DFT results

DFT (r2SCAN) run on Sc4Ir7Ga6 [Im-3m], 193Ir Mössbauer spectrum finished: ⟨δ⟩ relative to Ir metal = 0.17 mm/s
DFT (r2SCAN) run on Ga₄Ir₅Ta [P4/mmm], 193Ir Mössbauer spectroscopy finished: ⟨δ⟩ relative to Ir metal = -0.66 mm/s
DFT (r2SCAN) run on Zr8FeIr3 [C222], 193Ir Mössbauer spectrum finished: ⟨δ⟩ relative to Ir metal = 2.48 mm/s
DFT (r2SCAN) run on Ba4AcIr3O12 [C2/m], 193Ir Mössbauer spectrum finished: ⟨δ⟩ relative to Ir metal = -0.53 mm/s
DFT (r2SCAN) run on Hf2CoIrBi2 [Pm], 193Ir Mössbauer spectrum finished: ⟨δ⟩ relative to Ir metal = 0.49 mm/s
DFT (r2SCAN) run on AgIr₃La₂As₄ [P4̄m2], 193Ir Mössbauer spectroscopy finished: ⟨δ⟩ relative to Ir metal = -0.32 mm/s
DFT (r2SCAN) run on Ir₅Ca₂Si₄ [Fmmm], 193Ir Mössbauer spectroscopy finished: ⟨δ⟩ relative to Ir metal = 0.08 mm/s
DFT (r2SCAN) run on Ir₅Ni [Amm2], 193Ir Mössbauer spectroscopy finished: ⟨δ⟩ relative to Ir metal = 0.15 mm/s